{"formula": "HfSnGeSi3N8", "sg": "Pm", "xc": "PBEsol", "remark": "doubtful: the cell and its end members may not have kept one structure", "formation energy referenced to the Pm phases of Sn2GeSi3N8 and Hf2GeSi3N8 [meV atom⁻¹]": 4.735}